Calculated properties

Task: estimate the PET-OMat-S (machine-learned potential) result for scandium bismuth iron oxide (ScBi₂FeO₆) [R3].
Answer: elastic constant C44 45.05 GPa, Poisson's ratio (Hill average) 0.297, longitudinal speed of sound in a polycrystal 4.703 km/s, transverse speed of sound in a polycrystal 2.527 km/s and elastic Debye temperature 353.1 K